Crystal & Symmetry & Case & Method & Remark & Result \\
\hline
barium magnesium boride (BaMg₃₀B₄₂) & P6̄2m & - & r2SCAN & - & density 2.46 g/cm³; energy above competing phases 37 meV/atom; cohesive energy 4.44 eV/atom; states at Fermi level 0.27 per eV per atom \\
HfLa₂SrRb₄O₈ & Cmce & - & r²SCAN+rVV10 & - & density 5.82 g/cm³; energy above competing phases 19 meV/atom; cohesive energy 5.52 eV/atom \\
Ag4Sn7Se16 & R-3m & - & r²SCAN+rVV10 & - & formation energy -0.35 eV per atom \\
thallium holmium oxide (TlHoO₂) & R3̄m & - & r2SCAN & - & formation energy -2.61 eV per atom \\
potassium niobium oxide (K₄Nb₁₂O₁₉) & I4/mmm & - & r2SCAN & - & bulk modulus 149 GPa \\
cobalt nickel telluride (Co₂Ni₃Te) & P6₃/m & - & r2SCAN & - & largest atomic moment 2.07 μB; magnetisation 0.76 T; size of the spin polarisation at Fermi level 55 %; lead of parallel spins over the best other order 63 meV per magnetic atom \\
yttrium copper antimonide (Y₃CuSb₃) & P3m1 & - & r2SCAN & - & shear modulus 41 GPa; Young's modulus 103 GPa \\
Fe-Mn-Sn compound Fe₂MnSn & Cmcm & hydrogen interstitial defect & r2SCAN & - & change of the cell's net moment with one H atom added -0.59 μB; net moment lost on adding one H atom 0.59 μB \\
cobalt tantalum selenide (Co₂₄TaSe₅₀) & P3̄m1 & (101̄0) face, non-spin-polarized & r²SCAN+rVV10 & - & surface energy 0.88 J/m² \\
GaIn₅TlO₉F₃ & P1 & - & HSE06 & - & calculated band gap 2.47 eV \\
Zr₂₅Ge₆N₈Te₄ & C2/m & - & r2SCAN & the magnetic order is undecided & largest atomic moment 0.06 μB; magnetisation 0.00 T; size of the spin polarisation at Fermi level 0.00 % \\
sodium bismuth niobium oxide (Na₁₂BiNb₃O₁₆) & R3m & (134̄1) face & r2SCAN & - & surface energy 0.77 J/m² \\
Be₆BN₄ & P3̄m1 & - & r2SCAN & - & formation energy -0.85 eV per atom \\
Al2H4BC2P2O8(PO4) & P-1 & - & HSE06 & - & calculated band gap 5.54 eV \\
SnMg₂SiP₄(103) surface & I4̄ & - & r²SCAN+rVV10 & may be polar & surface energy 1.07 J/m² \\
In3Te4Se & R-3m & - & r²SCAN+rVV10 & - & formation energy -0.33 eV per atom \\